Calculated properties

DFT (r2SCAN) gives Ba2CuO3 (space group Immm) (-0.5% uniaxial strain along [001]) (remark: without LO-TO splitting) a top zone-centre optical mode of 473 cm⁻¹.
DFT (r2SCAN) predicts that Ba<sub>2</sub>Sc<sub>2</sub>P<sub>2</sub>C (space group No. 139) (remark: without LO-TO splitting) has a top zone-centre optical mode of 430 cm⁻¹.
DFT (r2SCAN) predicts that Ru<sub>3</sub>Ga (space group No. 225) (remark: without LO-TO splitting) has a top zone-centre optical mode of 208 cm⁻¹.
DFT-PBEsol gives Ti2NbB2 (space group P4/mbm) (remark: without LO-TO splitting) a top zone-centre optical mode of 695 cm⁻¹.
DFT (r2SCAN) gives PbInFeF6 (space group P3m1) (remark: without LO-TO splitting) a top zone-centre optical mode of 511 cm⁻¹.
MACE-MPA-0 (machine-learned potential) predicts that Co4HfNbSi4 (space group Cmmm) (+0.8% uniaxial strain along [100]) (remark: without LO-TO splitting) has a top zone-centre optical mode of 492 cm⁻¹.
DFT (r2SCAN) gives Sc<sub>2</sub>Y (space group No. 139) (remark: without LO-TO splitting) a top zone-centre optical mode of 181 cm⁻¹.
HSEsol predicts that TaVWRu (space group No. 99) (remark: without LO-TO splitting) has a top zone-centre optical mode of 329 cm⁻¹.
hybrid DFT (HSE06) predicts that Nb<sub>5</sub>Pb (space group No. 65) (remark: without LO-TO splitting) has a top zone-centre optical mode of 239 cm⁻¹.
DFT (r2SCAN) gives NbNiAg (space group No. 194) (remark: without LO-TO splitting) a top zone-centre optical mode of 240 cm⁻¹.
DFT-PBEsol gives La<sub>2</sub>PdGa (space group No. 123) (remark: without LO-TO splitting) a top zone-centre optical mode of 118 cm⁻¹.
DFT-PBEsol gives ordered GaP<sub>0.5</sub>As<sub>0.25</sub>Sb<sub>0.25</sub> (space group No. 156) (uniaxial strain ∥ [1-100]: -1%) (remark: without LO-TO splitting) a top zone-centre optical mode of 360 cm⁻¹.
DFT-PBEsol gives La<sub>4</sub>Pt<sub>3</sub>O<sub>8</sub> (space group No. 139) (remark: without LO-TO splitting) a top zone-centre optical mode of 604 cm⁻¹.
DFT (r2SCAN) gives Zr<sub>2</sub>N<sub>2</sub>Te (space group No. 194) (under an applied pressure of 15 GPa) (remark: without LO-TO splitting) a top zone-centre optical mode of 639 cm⁻¹.
MEAM (force field) gives Mn<sub>2</sub>Fe<sub>2</sub>Ni (space group No. 107) (uniaxial ε_[001] = +1%, ε<sub>⊥</sub> = 0) (remark: without LO-TO splitting) a top zone-centre optical mode of 245 cm⁻¹.
MACE-MPA-0 (machine-learned potential) predicts that Sr4TeSe3 (space group Pmmm) (remark: without LO-TO splitting) has a top zone-centre optical mode of 152 cm⁻¹.